Hf3Ti3C2N4 (space group Cm), Sn substituting for Ti (next to 1 C and 5 N), 1 in 9 by DFT (r2SCAN) → unit-cell parameter a 10.45 Å, unit-cell parameter b 3.152 Å, cell parameter along the c axis 8.939 Å, average nearest-neighbor distance at the 6-coordinate dopant site 2.225 Å, per-atom volume change ΔV/V_0 1.614 %